Q: What does HSEsol give for a (100)-oriented BiCuSeO surface (No. 129) (4.0 Å slab)?
A: The theoretical energy gap is 1.16 eV.
Experimentally, bulk BiCuSeO (ZrSiCuAs type, P4/nmm) has a band gap of 0.8 eV (indirect).

Task: estimate the PBEsol result for a (112̄0)-oriented SrMg₂CO surface (No. 156) (5.6 Å slab).
Answer: avg. NN distance rNN 2.173 Å, slab thickness d between the centres of the outermost atoms 4.249 Å and smallest interatomic separation 2.013 Å